Simulation summary

| Crystal | Symmetry | System | Theory | Result |
|---|---|---|---|---|
| Mg3 Mn1 Ni4 O8 | I4/mmm | - | r2SCAN+U | volume per atom 9.4 A^3/atom |
| Ni8 Sb8 Zr7 | F-43m | - | r²SCAN | volume per atom 19.5 A^3/atom |
| Ba1 Cd1 Se4 Si1 | Ama2 | - | G0W0 with the Bethe-Salpeter equation (from r2SCAN) | calculated optical band gap (G0W0-BSE) 3.47 eV; G0W0-BSE energy of the first direct exciton 3.47 eV; calculated exciton binding energy included in the optical gap 0.19 eV |
| HfSi2N4 | R-3m | - | HSE | calculated minimum direct band gap 3.41 eV; bandgap calculated with spin–orbit coupling (SOC) 2.74 eV |
| Ga2AlS4 | R-3m | - | HSE | calculated band gap 2.40 eV |
| N2 O6 Sr9 | P-31m | (2-1-12) surface | r²SCAN | surface formation energy 0.57 J m-2 |
| Al2 Hf1 Si1 | I4/mmm | (110) surface | r²SCAN | surface formation energy 1.48 J m-2 |
| Bi3 Pt1 Sr5 | P63/mcm | - | r2SCAN+rVV10 | elastic shear modulus 19 GPa; Young's modulus E 49 GPa |